DFT results

amorphous In-Ga-O with In:Ga = 1:1, O atom (bonded to 1 In and 3 Ga; 3.99 Å from the defect) at interstitial H (charge +1; as a hydroxyl; nearest metals Ga at 2.4 Å, In at 2.7 Å, Ga at 2.8 Å, In at 2.9 Å and In at 3.1 Å) / DFT-r2SCAN (remark: such values missed their lab check; a learned potential made the glass; includes a lasting rearrangement of the glass) / ¹⁷O C_Q -3.35 MHz / η_Q 0.58
Si2N2O (Cmc2_1, #36), (H_i + H_i) complex, charge 0, Cs symmetry, atom: one of the defect's two H, with 1 H as neighbours / DFT-r2SCAN / on-site force constant along the stiffest axis (all other atoms fixed) 37.9 eV/Å² / intermediate principal value of the onsite force-constant tensor Φ_ii (all other atoms clamped) 0.85 eV/Å² / smallest eigenvalue of the on-site force-constant matrix with all other atoms held fixed 0.82 eV/Å² / harmonic zero-point energy difference (H minus D) 59 meV
bare monoclinic HfO2(001), etch step ClF3(g) → ClF (near the surface, with no covalent bond to it) + F (on 1 Hf and 1 O) + F (on 2 Hf) (ClF3 breaking its Cl-F bond), 1.06 nm² cell / ωB97M-V//r²SCAN+rVV10 (remark: not checked against measurements; the surface is metastable, as it has a lower form) / reaction energy from the separated reactants to the product -2.86 eV
otherwise H-passivated Si(001)-(2×1) surface, band of the Ge-H stretch of GeH2 bonded to two Si (the lower in wavenumber of 2 such; one mode per cell) at the reacting site before the step Cl* + H* → HCl(g) (with both atoms from the first of two neighbouring top atoms that aren't dimerised (SiH-Cl and GeH-H); each site atom also has an outer H), 2.4 nm² supercell / DFT-PBEsol / harmonic wavenumber 2007 1/cm
SiC (polytype 3C, space group F-43m, dopant Ga, C-site dopant occupancy 3.7%, concentration 1.8×10²¹ cm⁻³), without spin-orbit coupling, periodic arrangement of neutral dopant atoms, undoped bulk r2SCAN cell dimensions / LAK on r²SCAN geometries (remark: not checked against measurements; the valence band edge is ill-defined) / theoretical mean energy of the minority-spin Ga p level in the gap (above the valence band edge) 1.20 eV / theoretical bottom of the minority-spin Ga p level in the gap (above the valence band edge) 0.31 eV / theoretical top of the minority-spin Ga p level in the gap (above the valence band edge) 1.81 eV / filling of the minority-spin Ga p level in the gap 68 % / share on Ga of the minority-spin Ga p level in the gap 31 %
Mo(110) with adsorbed CHC(C)O / RPBE//rev-vdW-DF2 (remark: the same calculation in rev-vdW-DF2 missed its lab check) / ΔE_form with CH4, H2O and H2 gases as the energy reference 4.29 eV
amorphous Si3N4 with 4.3 NH2 and 4.3 NH per nm², reaction N-H* + Hf(MeCp)2Me(OMe) → N-Hf(MeCp)2(OMe)* + CH4 (Hf(MeCp)2Me(OMe) = methoxo(methyl)bis(methylcyclopentadienyl)hafnium) at a full inhibitor layer of butanal (bound by butanal → C4H8O*; 0.9 per nm²), 1.16 nm² cell / optB88-vdW//r²SCAN+rVV10 (remark: not checked against measurements; its edge-sharing tetrahedra may be unusually reactive; one patch of a glass that a learned potential made; the slab has a lower form) / transition-state energy relative to the separated reactants -0.29 eV / activation barrier from the adsorbed state 1.12 eV / E_TS(inhibited) − E_TS(uninhibited), each at its best site -0.13 eV / energy of the adsorbed products relative to the separated reactants -2.13 eV / reaction energy including product desorption, relative to the separated reactants -1.99 eV
cubic BAs (F-43m), As on B's site next to interstitial H, in its lowest form at each charge / DFT-r2SCAN (remark: not checked against measurements) / lowest principal value of the force dipole tensor at defect charge q = +1, Fermi level at the top of the valence band (positive when it dilates the crystal) 16.9 eV / intermediate principal value of the force dipole tensor (elastic dipole, positive for dilation of the crystal) in the +1 charge state, E_F at the valence band top 16.9 eV / largest elastic dipole eigenvalue at charge +1, Fermi energy at the valence-band maximum (positive if the lattice expands) 21.4 eV
Si_Mo substitutional defect at the coincidence-site interface of tetragonal-phase MoSi2(110) and Ta-terminated WC-structured TaN(0001), antisite coverage of 1 per 0.71 nm², lattice matching 4:9 (surface cells), θ = 0.1°, ε(TaN) = 2.8%, 2.5% / RPBE (remark: not checked against measurements; an idealized interface, with no sites tried inside the TaN) / E_seg at the most stable segregation site, relative to a substitutional site in bulk MoSi2 (negative if bound) -3.71 eV
wurtzite BeO (P63mc), vacancy of O, charge 0 / DFT-r2SCAN (remark: such values missed their lab check, which had only other elements) / Be 1s binding-energy shift from the defect-free crystal in the initial-state approximation (average of 4 atoms 1.6 Å from the defect center) 0.21 eV / Be 1s initial-state CLS (binding-energy scale, perfect-crystal reference) of one atom at a distance of 2.7 Å from the defect centre -0.04 eV
Si on S's site in free-standing monolayer 1T-HfS2 / r²SCAN+rVV10 (remark: depends on the cell's size; one charge is never the lowest in HSE06 (negative U); such values missed their lab check) / transition level ε(+/0) measured from the VBM 1.22 eV / donor ionization energy (+/0) 0.41 eV / vacuum-referenced (+1/0) charge transition level -5.49 eV
Si–Cl bond scission in SiCl* to give Si* and Cl* on Ni/Si-terminated NiSi(111) / harmonic transition-state theory on optB88-vdW//rev-vdW-DF2 (remark: the same calculation in rev-vdW-DF2 missed its lab check on barriers) / log10 of the forward rate coefficient in s⁻¹ at 200 °C 4.6 / log10 of the forward rate coefficient in s⁻¹ at 300 °C 5.9 / log10 of the forward rate coefficient in s⁻¹ at 400 °C 6.9 / 300 °C reverse rate constant per site at unit coverages, log10(k/s⁻¹) 2.7
Ca/1H-MoSe2 monolayer with one upper-face Se monovacancy (one Ca atom, no substrate), as adsorbed, incident from above, supercell with 80 atoms in the sheet / r²SCAN+rVV10 / E_HOMO vs. vacuum level on the side with the atom -4.69 eV / ε_LUMO relative to E_vac on the atom's side -3.81 eV
low-density a-InGaZnO4 (ρ = 5.24 g/cm³), Ga atom (bonded to 4 O; 3.77 Å from the defect) at an O vacancy holding one H (charge -1; as H on metal; the missing O was bonded to 2 Ga and 1 Zn; nearest metals Ga at 1.4 Å, Ga at 1.4 Å, Zn at 1.9 Å, Ga at 3.8 Å and In at 3.8 Å) / LAK on r²SCAN geometries (remark: such values missed their lab check; a learned potential made the glass; metals trap two of the electrons, and in HSE06 such forms are almost never as stable as charge +1) / ⁷¹Ga NMR quadrupolar coupling parameter C_Q -15.3 MHz
one Mo atom on suspended single-layer h-BN with a 21.8° tilt GB made of 5-7 rings, B-B bonded / rev-vdW-DF2 on r²SCAN+rVV10 geometries (remark: not checked against measurements; assumes that the spin changes freely) / top-to-bottom penetration barrier (E_b) from the as-landed adsorbed state 2.36 eV / permeation barrier through the sheet from the lower side, relative to the adsorption site where the atom lands 2.16 eV
SrTiO3 in the perovskite structure with 1 La and 1 N substituting for Sr and O, respectively, per 4 f.u., stress-free P1 cell, most stable ordering found, pseudocubic frame with a ≤ b ≤ c / PBEsol on r²SCAN+rVV10 geometries (remark: this method missed its lab check) / clamped-ion permittivity ε_∞,a 6.52 / ε_∞ (E ∥ b) 6.50 / high-frequency dielectric constant along c 7.44